Computed values

Co4Pt3 in I4/mmm by MACE-MPA-0 (machine-learned potential) → bulk modulus 240 GPa
Ti3Co2Ga3 in P-62m by PET-OMat-S (machine-learned potential) → bulk modulus 130 GPa